Calculated properties

| crystal | case | functional | remark | thermochemical threshold at 0 K [eV] |
|---|---|---|---|---|
| gas-phase dissociative ionization e⁻ + V(tBu)Cl3 → V(tBu)Cl2⁺ + Cl + 2 e⁻ | - | B2GP-PLYP-D3(BJ)//ωB97X-D3(BJ) | not checked against measurements; spin-contaminated | 11.30 |
| the gas-phase ion-pair formation e⁻ + LaCp2H → LaCpH⁺ + Cp⁻ + e⁻ | - | r²SCAN-D4//ωB97X-D3(BJ) | not checked against measurements | 7.44 |
| gas-phase ion-pair formation e⁻ + ZrCl2(NMe2) → ZrCl2⁻ + NMe2⁺ (rearranged) + e⁻ | - | CCSD(T)//ωB97X-D3(BJ) | not checked against measurements | 8.42 |
| gas-phase dissociative ionization e⁻ + TiCl3(dmp) → TiCl3 + dmp⁺ (rearranged) + 2 e⁻ | dmp: 3-dimethylaminopropyl | B2GP-PLYP-D3(BJ)//ωB97X-D3(BJ) | not checked against measurements | 7.91 |
| the gas-phase dissociative electron attachment e⁻ + Cr(CO)5(NH3) → Cr(CO)5⁻ + NH3 | - | B2GP-PLYP-D3(BJ)//ωB97X-D3(BJ) | not checked against measurements; spin-contaminated | -0.38 |
| gas-phase dissociative ionization e⁻ + MnCp(CO)(SMe2) → MnCp(CO)⁺ + Me2S + 2 e⁻ | - | B2GP-PLYP-D3(BJ)//ωB97X-D3(BJ) | not checked against measurements; spin-contaminated | 6.63 |
| gas-phase ion-pair formation e⁻ + YCp2(SiH3) → YCp(SiH3)⁺ + Cp⁻ + e⁻ | - | ωB97M-V//ωB97X-D3(BJ) | not checked against measurements | 8.48 |
| gas-phase dissociative electron attachment e⁻ + SiMe3(nBu) → SiMe3⁻ + nBu | - | CCSD(T)//ωB97X-D3(BJ) | not checked against measurements | 2.92 |
| gas-phase ion-pair formation e⁻ + Te(OH)(OtBu) → Te(OtBu)⁺ + OH⁻ + e⁻ | - | PBE0-D3(BJ)//ωB97X-D3(BJ) | not checked against measurements | 9.07 |
| the gas-phase ion-pair formation e⁻ + TeH(NiPr2) → Te(NiPr2)⁺ + H⁻ + e⁻ | - | ωB97M-V//ωB97X-D3(BJ) | not checked against measurements; a ground state's spin is unsure; spin-contaminated | 8.85 |
| gas-phase dissociative ionization e⁻ + MnCp(CO)(CNMe) → MnCp(CNMe) + CO⁺ + 2 e⁻ | CNMe: methyl isocyanide | PBE0-D3(BJ)//ωB97X-D3(BJ) | not checked against measurements; a ground state's spin is unsure | 14.87 |
| gas-phase dissociative ionization e⁻ + GaH2(hmds) → GaH(hmds)⁺ + H + 2 e⁻ | hmds: bis(trimethylsilyl)amido | B2GP-PLYP-D3(BJ)//ωB97X-D3(BJ) | not checked against measurements | 9.13 |
| the gas-phase dissociative electron attachment e⁻ + RuH(hfac)(CO)2 → RuH(CO)2 + hfac⁻ | hfac: hexafluoroacetylacetonato | ωB97M-V//ωB97X-D3(BJ) | not checked against measurements | 0.68 |
| gas-phase ion-pair formation e⁻ + SbCl2(OSiMe3) → SbCl2⁻ + OSiMe3⁺ (rearranged) + e⁻ | - | ωB97M-V//ωB97X-D3(BJ) | not checked against measurements; a ground state's spin is unsure | 7.90 |
| electron-impact ionization of the gaseous tetrahydrofuran adduct of SiCl2 yielding the THF cation, neutral SiCl2 and 2 electrons | thf: tetrahydrofuran | CCSD(T)//ωB97X-D3(BJ) | not checked against measurements | 10.22 |
| gas-phase dissociative electron attachment e⁻ + SbCl2(NHtBu) → SbCl(NHtBu)⁻ + Cl | - | CCSD(T)//ωB97X-D3(BJ) | not checked against measurements | 1.91 |
| dissociative electron attachment to gas-phase Fe(CO)3(N2) producing Fe(CO)2(N2)⁻ and CO | - | CCSD(T)//ωB97X-D3(BJ) | not checked against measurements; some of this molecule's thresholds have a large triples correction; spin-contaminated | 0.42 |
| gas-phase ion-pair formation e⁻ + WO(NMe2) → WO⁻ + NMe2⁺ (rearranged) + e⁻ | - | CCSD(T)//ωB97X-D3(BJ) | not checked against measurements | 8.25 |
| gas-phase ion-pair formation e⁻ + SeH(NEt2) → Se(NEt2)⁺ + H⁻ + e⁻ | - | CCSD(T)//ωB97X-D3(BJ) | not checked against measurements | 9.40 |
| the gas-phase dissociative electron attachment e⁻ + BMe2Ph → BMe2 + Ph⁻ | - | CCSD(T)//ωB97X-D3(BJ) | not checked against measurements | 3.89 |
| gas-phase dissociative ionization e⁻ + CoCp(C4H6) → CoCp + 1,3-C4H6⁺ + 2 e⁻ | ligand: butadiene | ωB97M-V//ωB97X-D3(BJ) | not checked against measurements | 10.91 |
| gas-phase dissociative ionization e⁻ + P(SiMe3)Cl2 → P(SiMe3)Cl + Cl⁺ + 2 e⁻ | - | r²SCAN-D4//ωB97X-D3(BJ) | not checked against measurements | 16.37 |
| the gas-phase dissociative ionization e⁻ + W(CO)5(SMe2) → W(CO)4(SMe2)⁺ + CO + 2 e⁻ | - | ωB97M-V//ωB97X-D3(BJ) | not checked against measurements; far from the other functionals | 8.67 |
| gas-phase dissociative ionization e⁻ + InPhCl2 → InPhCl + Cl⁺ + 2 e⁻ | - | CCSD(T)//ωB97X-D3(BJ) | not checked against measurements | 16.85 |